Simulation summary

Task: estimate the HSE06 on r2SCAN+rVV10 geometries result for monolayer Ga2Te3 in the α-In2Se3 structure (optimized from a polar initial structure, lower metal tetrahedrally and upper metal octahedrally coordinated) (remark: not checked against measurements; the polar form is unstable; another form is lower than the polar one).
Answer: out-of-plane 2D polarization (positive upward) -8.07 pC/m and electrostatic potential step (vacuum above minus below) -0.911 V